DFT results

* Mg₈N₄HF₃ [R3̄m, No. 166]: LC-ωPBE (remark: doubtful: it includes the strain energy of another functional's geometry) alloy formation enthalpy from the Fd3̄m parent compounds Mg₂NF and Mg₂NH 2.221 meV/atom
* Mg₄N₂HF [Imma, No. 74]: LDA (VWN) (remark: doubtful: it includes the strain energy of another functional's geometry) alloy formation enthalpy from the Fd3̄m parent compounds Mg₂NF and Mg₂NH 4.501 meV/atom